Calculated properties

r2SCAN+rVV10 gives perovskite SrTiO3 with 7 Sr replaced by Ba in a supercell of 8 formula units (one special quasirandom structure, stress-free, space group R3m) (remark: not checked against measurements) a largest oxygen shift from the ideal position of 0.04 Å. r2SCAN+rVV10 gives perovskite SrTiO3 with 3 Ba for Sr in 8 formula units (one quasi-random cell, stress-free, space group Cm) (remark: not checked against measurements) a largest oxygen shift from the ideal position of 0.07 Å. r2SCAN+rVV10 predicts that perovskite SrTiO3 with 1 Ti replaced by Hf in a supercell of 4 formula units ((001)-oriented film under -3% biaxial strain, space group P4) (remark: not checked against measurements; for one orientation of the dopants) has a largest oxygen shift from the ideal position of 0.45 Å. r2SCAN+rVV10 predicts that perovskite SrTiO3 with 4 Ba for Sr in 8 formula units (one quasi-random cell, (001) film at -2% biaxial strain, space group P42mc) (remark: not checked against measurements; for one orientation of the dopants) has a largest oxygen shift from the ideal position of 0.08 Å. r2SCAN+rVV10 predicts that perovskite SrTiO3 with 1 Ba for Sr in 4 formula units ((110) film at -2% biaxial strain, space group Pmm2) (remark: not checked against measurements; for one orientation of the dopants; its symmetry isn't settled) has a largest oxygen shift from the ideal position of 0.04 Å. r2SCAN+rVV10 gives anatase TiO2 with 2 Ga for Ti and 2 Ta for Ti in 8 formula units (lowest arrangement found, stress-free, space group C2/m) (remark: not checked against measurements) a largest oxygen shift from the ideal position of 0.08 Å. r2SCAN+rVV10 predicts that the 4-formula-unit SrTiO3 perovskite supercell with 1 Al substituted for Ti and 1 F for O (energetically preferred among sampled configurations, mechanically free, P4 structure) (remark: not checked against measurements) has a largest oxygen shift from the ideal position of 0.16 Å and a largest fluorine shift from the ideal position of 0.06 Å. r2SCAN+rVV10 gives perovskite SrTiO3 with 6 Sn for Ti in 8 formula units (one quasi-random cell, stress-free, space group P21) (remark: not checked against measurements) a largest oxygen shift from the ideal position of 0.48 Å. r2SCAN+rVV10 gives perovskite CaTiO3 with 1 Y for Ti and 1 F for O in 8 formula units (lowest arrangement found, stress-free, space group P1) (remark: not checked against measurements) a largest oxygen shift from the ideal position of 0.73 Å and a largest fluorine shift from the ideal position of 0.72 Å. r2SCAN+rVV10 predicts that Sc/Mo co-substituted anatase TiO2 with 2 Sc and 1 Mo on the Ti sublattice per 16 f.u. (minimum-energy configuration among those examined, no residual stress, sp. gr. P-4m2) (remark: not checked against measurements) has a largest oxygen shift from the ideal position of 0.13 Å. r2SCAN+rVV10 predicts that anatase TiO2 with 1 Mg for Ti and 2 Ta for Ti in 16 formula units (lowest arrangement found, stress-free, space group P-4m2) (remark: not checked against measurements) has a largest oxygen shift from the ideal position of 0.15 Å. r2SCAN+rVV10 predicts that perovskite SrTiO3 with 1 substitutional W_Ti and 1 V_Sr in 8 formula units (lowest arrangement found, stress-free, space group R3) (remark: not checked against measurements) has a largest oxygen shift from the ideal position of 0.18 Å. r2SCAN+rVV10 predicts that (Ga, Mo) co-doped rutile TiO2 with 2 Ga and 1 Mo on Ti sites in 8 formula units (energetically preferred among the configurations studied, mechanically free, space group No. 44 (Imm2)) (remark: not checked against measurements) has a largest oxygen shift from the ideal position of 0.05 Å. r2SCAN+rVV10 predicts that rutile TiO2 with 1 Zn for Ti and 1 W for Ti in 8 formula units (lowest arrangement found, stress-free, space group Cm) (remark: not checked against measurements; functionals give different space groups) has a largest oxygen shift from the ideal position of 0.17 Å. r2SCAN+rVV10 predicts that perovskite SrZrO3 with 4 Sr replaced by Ba in a supercell of 8 formula units (one quasi-random cell, stress-free, space group Pmm2) (remark: not checked against measurements) has a largest oxygen shift from the ideal position of 0.39 Å. r2SCAN+rVV10 gives rutile TiO2 with 2 La for Ti and 1 W for Ti in 8 formula units (lowest arrangement found, stress-free, space group P1) (remark: not checked against measurements; the rutile cell is partly reconstructed) a largest oxygen shift from the ideal position of 1.10 Å.